{"compound": "TiF4", "space_group": "#176", "method": "r²SCAN+U+rVV10", "net magnetic moment [μB per atom]": 0.0}
{"compound": "Cu2FeAlO5", "space_group": "#1", "method": "r²SCAN+U", "net magnetic moment [μB per atom]": 0.0}
{"compound": "PbTiO4", "space_group": "#18", "method": "r²SCAN+rVV10", "net magnetic moment [μB per atom]": 0.0}
{"compound": "Y2Si", "space_group": "Amm2", "method": "r2SCAN", "remark": "the magnetic order is undecided", "net magnetic moment [μB per atom]": 0.2}
{"compound": "RhVOF4", "space_group": "P1", "method": "r²SCAN+U", "remark": "the magnetic order is undecided", "net magnetic moment [μB per atom]": 0.3}
{"compound": "Pt13Cu19", "space_group": "#225", "method": "r2SCAN", "net magnetic moment [μB per atom]": 0.0}
{"compound": "Na2TcPb", "space_group": "#216", "method": "r2SCAN", "net magnetic moment [μB per atom]": 0.0}
{"compound": "CoWO3(SeO4)", "space_group": "#4", "method": "r²SCAN+U+rVV10", "net magnetic moment [μB per atom]": 0.0}
{"compound": "MnV2O4F2", "space_group": "#136", "method": "r²SCAN+U", "net magnetic moment [μB per atom]": 0.8}
{"compound": "Sc6MnNi", "space_group": "Imm2", "method": "r2SCAN", "net magnetic moment [μB per atom]": 0.3}
{"compound": "RuSi2O7", "space_group": "P1", "method": "r²SCAN+rVV10", "remark": "the magnetic order is undecided", "net magnetic moment [μB per atom]": 0.1}
{"compound": "MnScMoO4", "space_group": "#74", "method": "r²SCAN+U", "net magnetic moment [μB per atom]": 0.0}